First-principles data

* Ti10ON (space group P-1), +2% uniaxial strain along [001]: PBEsol D(E) averaged from about 0.4 eV below to about 0.4 eV above EF 0.897 states/eV per atom, E_strained − E_unstrained 3.590 meV per atom, uniaxial normal stress (compression negative) 3.789 GPa
* HgZn5S5Se (space group P3m1): r2SCAN cell volume per atom 21 A^3/atom
* LiAg3Cd2Ge2S4Se4 (space group C2): HSE06 ρ_calc 4.866 g/cm3, average nearest-neighbor distance 2.384 Å, unit-cell parameter a 8.206 Å, b 11.88 Å, lattice parameter c 8.017 Å, conventional unit cell angle β 90.11 deg
* CdSnZn2O4 (space group P2/m): MACE-MPA-0 (machine-learned potential) cell volume per atom 13 A^3/atom
* TiNbSb (space group Pnma): HSEsol+SOC cell volume per atom 19 A^3/atom
* NbMo2S3Se3 (space group P3m1), -1% uniaxial strain along [1-100]: rev-vdW-DF2 D(E) averaged from about 0.2 eV below to about 0.2 eV above EF 0.315 states/eV per atom, E_strained − E_unstrained 1.094 meV per atom, uniaxial normal stress (compression negative) -1.687 GPa
* Fe3GaTl2 (space group P4/mmm): WC (remark: doubtful) net spin moment 1.1 μB/atom
* AlB2-type NbB2: SevenNet-l3i5 (machine-learned potential) cell volume per atom 9 A^3/atom
* NbOs3 (space group Pm-3m): PBEsol+D3(BJ) D(E) averaged from about 0.2 eV below to about 0.2 eV above EF 1.015 states/eV per atom, average vF 5.093 10⁵ m/s, isotropic shear modulus μ (Hill approximation) 196.5 GPa, VRH-averaged elastic modulus E 501.0 GPa, elastic constant C12 274.3 GPa, elastic constant C44 240.4 GPa
* BaAg2ZnSb (space group Imm2): HISS D(E) averaged from about 0.2 eV below to about 0.2 eV above EF 0.249 states/eV per atom
* FeGe2 (space group P42/mnm): SCAN+rVV10 E_form 0.0 eV atom⁻¹
* LuGaB2O6 (space group R-3), +3% biaxial strain in the (0001) plane, other dimensions held: r2SCAN average nearest-neighbor distance 1.550 Å, minimum first-shell distance around O 1.394 Å, first-shell O bond distance (max.) 1.394 Å